Calculated properties

Calculations on the reaction Ir(CH2CHCHCH2)(Cp)* + O* → Ir(cyclo[CCHCHCHCH])(CH2CHCHCH2)* + OH* on Ir(100) with rev-vdW-DF2 (remark: this method missed its lab check) yield an activation barrier from the separately adsorbed reactants of 0.15 eV.